Computed values

PET-OMat-S+D3(BJ) (machine-learned potential) gives the neutral phosphorus self-interstitial in zinc-blende gallium phosphide (F-43m, no. 216) (32-atom host supercell, Ga-rich regime) an E_f of 4.33 eV.
GGA-PBE predicts that the neutral sodium self-interstitial in Na5CoSO2 (P4/mmm, no. 123) (36 atoms per supercell, pure elements as reference) has an E_f of 0.91 eV.
PET-OMAD-S (machine-learned potential) predicts that a neutral missing oxygen atom (site 6 of 6) in monoclinic tungsten trioxide (P21/c, no. 14) (32-atom host supercell, W-rich regime) has an E_f of 1.24 eV.
PBE+D3(BJ) gives the neutral sulfur self-interstitial in ScNbS2Se2 (P3m1, no. 156) (24 atoms per supercell, pure elements as reference) an E_f of -1.30 eV.
LDA predicts that a neutral Hg interstitial in CdHg4S5 (I-4m2) (30-atom cell, from the pure elements) (remark: doubtful: it includes the strain energy of another functional's geometry) has an E_f of 1.76 eV.
MACE-MPA-0 (machine-learned potential) predicts that neutral antisite iron on the titanium sublattice in TiFeB2 (Pmn21, no. 31) (32 atoms per supercell, pure elements as reference) (remark: not the ground state) has an E_f of 1.44 eV.
rev-vdW-DF2 predicts that neutral antisite tantalum on the tungsten sublattice in TaWTe4 (P-6m2, no. 187) (24 atoms per supercell, pure elements as reference) has an E_f of -0.79 eV.
PBE+D3(BJ) predicts that a neutral missing oxygen atom in rutile germanium dioxide (24-atom host supercell, Ge-rich regime) (remark: doubtful: it includes the strain energy of another functional's geometry) has an E_f of 1.94 eV.
GGA-PBE gives a neutral missing boron atom in calcium hexaboride (Pm-3m, no. 221) (56-atom host supercell, B-rich regime) (remark: doubtful: it includes the strain energy of another functional's geometry) an E_f of 4.46 eV.
GGA-PBE gives a neutral F interstitial in In2AlP3 (P3m1) (24-atom cell, from the pure elements) an E_f of -2.28 eV.
LAK gives a neutral Si-on-Pt antisite in HfPtSi (Pnma) (24-atom cell, from the pure elements) (remark: doubtful: it includes the strain energy of another functional's geometry) an E_f of 2.75 eV.
GGA-PBEsol predicts that a neutral missing hafnium atom (site 2 of 2) in Hf4ZrC5 (C2/m, no. 12) (30 atoms per supercell, pure elements as reference) has an E_f of 9.66 eV.
MACE-MPA-0 (machine-learned potential) predicts that a neutral Sb vacancy in K3TaSb2O9 (P-3m1) (30-atom cell, from the pure elements) has an E_f of 10.92 eV.
r²SCAN predicts that neutral oxygen at an interstitial site in zirconium nitride (P63/mmc, no. 194) (36-atom host supercell, Zr-rich regime) (remark: doubtful: it includes the strain energy of another functional's geometry) has an E_f of -0.64 eV.
PW91 predicts that a neutral Nb vacancy in TiNbSi4 (Amm2) (30-atom cell, from the pure elements) (remark: doubtful: it includes the strain energy of another functional's geometry) has an E_f of 1.61 eV.
r²SCAN gives a neutral missing germanium atom in SiGe (C2/c, no. 15) (64-atom host supercell, Si-rich regime) (remark: doubtful: it includes the strain energy of another functional's geometry) an E_f of 3.69 eV.
GGA-PBE gives neutral antisite zirconium on the titanium sublattice (site 1 of 3) in ZrTi5N6 (C2/m, no. 12) (24 atoms per supercell, pure elements as reference) an E_f of 0.24 eV.
MACE-MPA-0 (machine-learned potential) predicts that a neutral missing oxygen atom (6-fold site) in hexagonal gadolinium oxide (30-atom host supercell, O-rich regime) has an E_f of 5.33 eV.
r²SCAN predicts that a neutral missing silver atom (site 7 of 10) in Ag10Cu2Sn3Sb (Pm, no. 6) (32 atoms per supercell, pure elements as reference) (remark: doubtful) has an E_f of 0.25 eV.
GGA-PBE predicts that a neutral Sn vacancy in beta-Sn3N4 (P63/m) (28-atom cell, N-rich) has an E_f of 8.50 eV.
GGA-PBE predicts that a neutral Ag vacancy in KRbAgAlF6 (F-43m) (40-atom cell, from the pure elements) (remark: doubtful: it includes the strain energy of another functional's geometry) has an E_f of 0.34 eV.
GGA-PBEsol predicts that a neutral missing tantalum atom (next to 3 Ge and 7 Si) in Ta2W2Ge3Si5 (Pm, no. 6) (24 atoms per supercell, pure elements as reference) has an E_f of 3.47 eV.
GGA-PBEsol gives the neutral beryllium self-interstitial in Be2YTaSi2 (P-3m1, no. 164) (24 atoms per supercell, pure elements as reference) an E_f of 2.28 eV.
LDA gives a neutral missing molybdenum atom (site 1 of 3) in TiMo3S4Se4 (Pmm2, no. 25) (24 atoms per supercell, pure elements as reference) (remark: doubtful: it includes the strain energy of another functional's geometry) an E_f of 2.93 eV.